Calculated properties

With PET-OMat-S (machine-learned potential), we obtain for Zn<sub>3</sub>HfSe<sub>2</sub>Br<sub>6</sub> in P2<sub>1</sub>/c a formation enthalpy of -1.05 eV atom⁻¹. With HSE06, we obtain for Pb2NbIrO6 in Fm-3m a formation enthalpy of -1.58 eV atom⁻¹. With PET-MAD-S 1.6 (machine-learned potential), we obtain for Cu2HgSiSe2Te2 in Ama2 a formation enthalpy of -0.20 eV atom⁻¹. With HSE06, we obtain for Sr<sub>4</sub>Mg<sub>4</sub>Ga<sub>3</sub>Sn in Pm (remark: doubtful: it includes the strain energy of another functional's geometry) a formation enthalpy of -0.40 eV atom⁻¹.